| Compound | Symmetry | Functional | Shear elastic modulus [GPa] | Young's modulus E [GPa] |
|---|---|---|---|---|
| YFeCo | Imma | DFT (r2SCAN) | 49 | 126 |
| YAlO3 | Pnma | DFT (r2SCAN) | 125 | 314 |
| TaMn$_2$B$_4$ | Immm, #71 | DFT (r2SCAN) | 217 | 510 |
| ZnV$_2$O$_4$ | I4$_1$/a, #88 | r2SCAN+U | 72 | 191 |
| MgBeGe2As4 | I-4 | r2SCAN+rVV10 | 39 | 99 |
| Mg$_2$ScCr$_3$S$_8$ | R-3m, #166 | r2SCAN+rVV10 | 32 | 85 |
| Mg$_6$CdZnO$_8$ | P4/mmm, #123 | DFT (r2SCAN) | 105 | 261 |
| Hg2BeTe3 | Cc | DFT (r2SCAN) | 20 | 53 |